Computed values

With DFT (PBEsol), we obtain for HgZnSeSO<sub>8</sub> (No. 6) (remark: doubtful: the cell and its end members may not have kept one structure) an enthalpy of mixing ΔH<sub>mix</sub> from the Pm end members HgZnSe<sub>2</sub>O<sub>8</sub> and HgZnS<sub>2</sub>O<sub>8</sub> of -6.232 meV atom⁻¹.